At the transition-state theory on ωB97M-V//r²SCAN+rVV10 level, the reaction [CHO2]* + HfCp(NMe2)3 → NMe2* + [CHO2]Hf(C5H5)(NMe2)2 (HfCp(NMe2)3 = (cyclopentadienyl)tris(dimethylamido)hafnium) at a full inhibitor layer of HCOOH (bound by HCOOH + OH* → CHO2* + H2O; 4.1 per nm²) on amorphous SiO2 with 4.1×10¹⁴ OH/cm² (1.45 nm² periodic slab, gas held at 10 Pa) (remark: not checked against measurements; one patch of a glass that a learned potential made; the slab has a lower form; with estimated vibrations) shows an Arrhenius E_a of the reaction from the adsorbed state at 250 °C of 1.28 eV, a log10(k/s⁻¹) from the adsorbed state at 250 °C of -3.0, a decadic logarithm of the reverse reaction rate constant, k in s⁻¹, at 250 °C of 3.0 and a log10 of the reaction probability per impingement at T = 250 °C of -16.3.